DFT results

compound	space group	method	bulk modulus [GPa]	lab value
rhombohedral In3Se3S	R-3m	PET-MAD-S 1.6 (machine-learned potential)	55	-
orthorhombic MnCo2NiPt4	Fmm2	MACE-MPA-0 (machine-learned potential)	205	-
cubic Mn5Fe3Co4Si4	P-43m	PET-OMat-S (machine-learned potential)	231	-
trigonal MoPd2Au2	P-3m1	PET-OMat-S (machine-learned potential)	154	-
tetragonal zircon bismuth vanadium tetraoxide	I4_1/amd	DFT-r2SCAN	126	BiVO4 (C2/c): bulk modulus = 150 GPa
rhombohedral NaLiTiTeO6	R3	MACE-MPA-0 (machine-learned potential)	48	-
trigonal CoNiCu2	P3m1	SevenNet-l3i5 (machine-learned potential)	179	-
monoclinic Sc2TaNbO8	P2	DFT-PBEsol	179	-